4H-SiC (space group P63mc), interstitial Al, 4H polytype, charge +3 by GGA-PBEsol => d(Al–C) for the 4 closest C atoms 1.89 Å, harmonic aluminum–carbon stretch constant for the 4 closest carbon atoms 12.3 eV/Å², d(Al–Si) for the 6 closest Si atoms 2.37 Å, harmonic aluminum–silicon stretch constant for the 6 closest silicon atoms 9.2 eV/Å²